First-principles data

Crystal & Space group & Theory & Formation energy [eV per atom] \\
\hline
Hf2VFeAl2 & Amm2 & r²SCAN & -0.3 \\
Pt1 Sb1 Sr1 & I4$_{1}$md & r2SCAN+rVV10 & -1.1 \\
Cr1 F4 Li1 & I4$_{1}$md & r2SCAN+U & -3.1 \\
Br2 Cu3 F6 Sn1 & C2/m & r²SCAN & -1.7 \\
RhPdIn2 & P4/mmm & r²SCAN & -0.5 \\
Au1 Ba6 Pt3 & P2$_{1}$/m & r²SCAN & -0.8 \\
Rh4 Sb3 Sr2 Y1 & P$\bar{4}$m2 & r²SCAN & -0.9 \\
Cs1 I3 Na1 Rb1 & P2$_{1}$/m & r2SCAN+rVV10 & -1.6 \\
C10H10LiNO3 & C2 & r2SCAN+rVV10 & -0.4 \\
Si1 Te5 Y5 & C2/m & r2SCAN+rVV10 & -1.6 \\
Fe1 La2 Mg1 Y1 & P4/mmm & r²SCAN & 0.1 \\
Ac2 K1 O5 Ru1 & P4/mbm & r²SCAN & -2.6 \\
Cr1 Li4 Nb1 O12 Te2 & P1 & r²SCAN & -2.0 \\
Al1 Hf4 P1 & I422 & r²SCAN & -0.8 \\
BaPd2SnAs & P4/nmm & r²SCAN & -0.8 \\
Cu1 Ga2 Mg1 & Cmcm & r²SCAN & -0.2 \\
As1 Os2 P3 & Pm & r²SCAN & -0.5 \\
Cd5 Cl12 Sr1 & C2/m & r2SCAN+rVV10 & -1.6 \\
Dy5 Ho3 N8 & R$\bar{3}$m & r²SCAN & -2.0 \\
Mn2 O13 P4 & C222$_{1}$ & r2SCAN+U & -2.3 \\
Ag6 Ca1 Ga4 & P$\bar{6}$m2 & r²SCAN & -0.1 \\
Ce1 O6 Se2 & P2$_{1}$/c & r²SCAN & -1.8 \\
Pd1 Ra4 & P2/m & r2SCAN+rVV10 & -0.2 \\
Fe1 Rh4 Ru1 & Pmmm & r²SCAN & 0.0 \\
Mg4 Mn1 N8 Ta3 & R$\bar{3}$m & r²SCAN & -1.2 \\
Ca4 Pd2 Zn3 & C2/m & r²SCAN & -0.5 \\
stannite Cu$_{2}$CoGeSe$_{4}$ & - & r²SCAN & -0.3 \\
La1 Mg3 Ru1 & P2$_{1}$/m & r²SCAN & -0.1 \\
Ga2 Mg1 P2 & P6$_{3}$/mmc & r²SCAN & -0.5 \\
Hf4 In5 Sc1 & P4/mmm & r²SCAN & -0.3 \\
Co11 Cu1 O16 & P2/m & r2SCAN+U & -1.3 \\
Cu4 Rh2 Sr1 & I4/mmm & r²SCAN & 0.0 \\